DFT results

We ran rev-vdW-DF2 on the band of the antisymmetric C-H stretch of CH3 bonded to N (the lower in wavenumber of 2 such; 7 modes per cell) at the reacting site after the step O-H* + Mo(NMe2)4 → O-Mo(NMe2)3* + HNMe2 on SiO2(101) (α-cristobalite, 4.9 single silanols/nm²) (simulation cell of 1.6 nm²) (remark: not checked against measurements; the product may have lower forms) and found that its IIR per cell (E ⊥ surface) is 62 km/mol.

When the band of the rock of PH2 bonded to Si (one mode per cell) at the reacting site after the step PH3(g) → PH2* + H* (at two bonded surface atoms (bare Si and bare Si)) on Si(110) slab with H atoms on the remaining surface sites (simulation cell of 1.3 nm²) is calculated with r2SCAN+rVV10 (remark: not checked against measurements; the product may have lower forms), the IIR per cell (E ⊥ surface) is 0.1 km/mol.

We ran r2SCAN+rVV10 on the band of the rock of CH3 bonded to N (mixed with the antisymmetric N-C stretch of CH3 bonded to N; the lower in wavenumber of 2 such; 12 modes per cell) at the reacting site after the step Ti(NMe2)4 → Ti(NMe2)3* + NMe2* on p(2×2)-O on Ru(0001) at a quarter monolayer in hcp hollows (simulation cell of 1.0 nm²) (remark: not checked against measurements; the product may have lower forms) and found that its IIR per cell (E ⊥ surface) is 6.1 km/mol.

When the band of the symmetric Hf-O stretch of OH bonded to two Hf (2 modes per cell) at the reacting site after the step O-H* + HfCl4 → O-HfCl3* + HCl on amorphous HfO2 with 6.7 OH/nm² (simulation cell of 1.2 nm²) is calculated with rev-vdW-DF2 (remark: not checked against measurements; one small patch, and a learned potential made the glass; the product may have lower forms; less sure, as it couples to atoms that were held), the IIR per cell (E ⊥ surface) is 2.7 km/mol.

We ran r2SCAN+rVV10 on the band of the bend of NH bonded to two Si (the higher in wavenumber of 2 such; 2 modes per cell) at the reacting site before the step O-H* + HfCl4 → O-HfCl3* + HCl on β-Si3N4(0001) with 6.0 OH and 6.0 NH per nm² (1.5 nm² cell) (remark: not checked against measurements) and found that its IIR per cell (E ⊥ surface) is 32 km/mol.

We ran r2SCAN+rVV10 on the band of the umbrella of CH3 bonded to Ga (2 modes per cell) at the reacting site before the step O-GaMe2* + H2O → O-GaMe(OH)* + CH4 (earlier: GaMe3 binds at O-H and loses Me as CH4) on amorphous InGaZnO4 with 6.9 OH/nm² (simulation cell of 1.2 nm²) (remark: not checked against measurements; one small patch, and a learned potential made the glass) and found that its IIR per cell (E ⊥ surface) is 3.1 km/mol.

We ran r2SCAN+rVV10 on the band of the symmetric C-H stretch of CH2 bonded to C and Zn (one mode per cell) at the reacting site after the step O-SiMe3* + ZnEt2 → O-ZnEt* + SiMe3Et (earlier: SiMe3(NMe2) binds at O-H and loses NMe2 as HNMe2) on hydroxyl-terminated α-Al2O3(0001) (15.3 μ-OH/nm²) (simulation cell of 1.4 nm²) (remark: not checked against measurements; the product may have lower forms) and found that its IIR per cell (E ⊥ surface) is 7.5 km/mol.

We ran DFT (PBEsol) on the band of the C-C stretch of CH bonded to two C and Ir (mixed with the bend of CH bonded to two C and Ir; the highest in wavenumber of 3 such; one mode per cell) at the reacting site after the step RuCp2 → Ru(C5H5)* + C5H5* on pristine Ir(111) slab (simulation cell of 1.0 nm²) (remark: not checked against measurements; the product may have lower forms) and found that its IIR per cell (E ⊥ surface) is 0.2 km/mol.